tetragonal Ag-Al compound AgAl2 (P4/nmm) | r2SCAN | interband ε_2 at 0.5 eV 87 | interband ε_2 at 0.75 eV 54 | interband ε_2 at 1 eV 56 | interband ε_2 at 1.25 eV 50 | interband ε_2 at 1.5 eV 43 | interband ε_2 at 2 eV 49
orthorhombic Ti-Zn-In-Ga compound TiZnInGa (Pmmm) | r2SCAN (remark: metallic, and in good metals electrons carry most of the heat) | κ_el at 300 K from the Wiedemann–Franz relation 76 W m⁻¹ K⁻¹ | ratio of bulk modulus to shear modulus 1.65 | longitudinal elastic wave velocity (v_l) 5.04 km s⁻¹ | S-wave velocity V_S 2.92 km s⁻¹ | Debye-averaged speed of sound 3.24 km s⁻¹ | Debye temperature T_D 377 K | minimum lattice thermal conductivity 0.93 W m⁻¹ K⁻¹
monoclinic potassium neodymium niobium oxide KNd2NbO6 (C2/m) | r2SCAN | modulus of elasticity in shear 52.9 GPa | modulus of elasticity 136 GPa | Poisson's coefficient ν 0.29 | density ρ 5.66 g cm⁻³ | bulk modulus B 108 GPa | universal anisotropic index 0.42
ScMg2Pd2Zn (Pmc21) | r2SCAN | interband ε_2 at 0.5 eV 88 | interband ε_2 at 0.75 eV 61 | interband ε_2 at 1 eV 39 | interband ε_2 at 1.25 eV 30 | interband ε_2 at 1.5 eV 22 | interband ε_2 at 2 eV 15